Simulation summary

hybrid DFT (HSE06) gives a Ti(Al) center in sodalite-type C4A3 (site fraction 1/12) a calculated widest gap near the Fermi level of 4.114 eV, a calculated gap between filled and empty levels of 1.395 eV, a net spin moment of the cell of 1 μB and a largest spin moment on one atom of 0.877 μB. DFT (r2SCAN) gives a Nb(V) center (site 1 of 2) in orthorhombic V3CaSb4 (space group Fmmm) (site fraction 1/12) a substitution energy of -0.1 eV. hybrid DFT (HSE06) gives the (101) surface of Ni2AuSn (space group I4/mmm) (4.4 Å film) (remark: doubtful) a work function of 4.6 eV. SevenNet-l3i5 (machine-learned potential) gives monoclinic RhIrY6O14 (space group C2) a bulk modulus of 138 GPa. BLYP gives the (001) surface of WCr (space group Imma) (8.5 Å film) a work function of 4.1 eV. hybrid DFT (HSE06) gives a N(O) center in monoclinic dilithium cuprate (Li2CuO2) (space group C2/m) (site fraction 1/12) (remark: doubtful) a calculated widest gap near the Fermi level of 1.014 eV. rVV10 gives a sheet of monoclinic W2SeTe3 (space group Cm) (thickness of 3 layers) (remark: doubtful) an electron affinity of 3.7 eV. r²SCAN+D3(BJ) gives trigonal PtTiSTe3 (space group P3m1) a lattice constant a of 3.846 Å and a lattice constant c of 11.67 Å. HLE16 predicts that InGaSSe (space group Pmn21) has an electron effective mass of 0.34 electron masses. HSE12s predicts that a (010)-oriented surface of orthorhombic InTi5 (space group Cmmm) (12.5-Å-thick slab) has a density of states within about 0.2 eV of the Fermi level of 1.143 states/eV per atom. DFT-PBEsol predicts that a V(Ca)⁰ center in tetragonal InZn3Ca4 (space group I4/mmm) (32-atom cell, chemical potentials of the pure elements) (remark: doubtful) has a formation energy of 1.6 eV. rVV10 gives the (001) surface of Ta2Pd (space group P4/nmm) (9.3 Å film) a surface energy of 3.4 J/m².